First-principles data

Crystal & Symmetry & Case & Theory & Result \\
\hline
V$_{4}$Ni$_{2}$P$_{3}$ & - & (010)-oriented slab, about 10 Å thick ({10-10} on the underlying hexagonal axes), with Ta for the outermost V & HSEsol & work function 4.00 eV \\
Ga$_{6}$P$_{3}$As$_{2}$Sb & Pmm2 & - & r2SCAN meta-GGA & lattice parameter a 3.985 Å; unit-cell parameter b 3.986 Å; cell parameter along the c axis 16.90 Å \\
Ba$_{2}$Al (10$\bar{1}$0) & P$\bar{6}$2m & 15.2 Å film & HSE06 hybrid DFT & density of states within about 0.2 eV of the Fermi energy 0.972 states/eV per atom \\
L12 ZrAl3 & Pm-3m & (111) surface, 11.8 Å film & DFT (PBEsol) & surface energy 1.20 J m⁻² \\